When orthorhombic manganese tetraboride in Pnnm, no. 58 (+2.25% [100] uniaxial strain, lateral dimensions fixed) is calculated with r2SCAN, the spectral reflectance at 589 nm is 39.39 %, the optical constant n at 589 nm is 3.840, the Im(ñ) at 589 nm is 1.385, the optical constant n at 193 nm is 2.088 and the Im(ñ) at 193 nm is 1.923. We ran r²SCAN+rVV10 on orthorhombic ordered Sn<sub>0.5</sub>Si<sub>0.5</sub>C<sub>3</sub> in Amm2, no. 38 (uniaxially strained by +1% along [010]) (remark: doubtful: the k-mesh, or the interpolation on it, may be too coarse) and found that its spectral reflectance at 589 nm is 13.04 %, its optical constant n at 589 nm is 1.563 and its Im(ñ) at 589 nm is 0.787. We ran PBEsol on orthorhombic FeBi<sub>2</sub>O<sub>6</sub> in Pnnm, no. 58 and found that its spectral reflectance at 589 nm is 32.13 %, its optical constant n at 589 nm is 2.862, its Im(ñ) at 589 nm is 1.398, its optical constant n at 193 nm is 1.844 and its Im(ñ) at 193 nm is 1.465. We ran HSE06+BSE on chalcopyrite-type CuPN<sub>2</sub> (uniaxially strained by -1.6% along [001]) and found that its spectral reflectance at 589 nm is 17.16 % and its optical constant n at 589 nm is 2.415.